r²SCAN+rVV10 predicts that C₁₁H₁₂N₄O (C2/c, No. 15) has a mean C Bader volume of 9.6 Å3, a mean H Bader volume of 5.0 Å3, a mean O Bader volume of 16.8 Å3 and a mean N Bader volume of 16.1 Å3.
r²SCAN+rVV10 predicts that Bi₂PtCa (P4/nmm, No. 129) has a mean Ca Bader volume of 14.1 Å3, a mean Pt Bader volume of 24.5 Å3 and a mean Bi Bader volume of 32.1 Å3.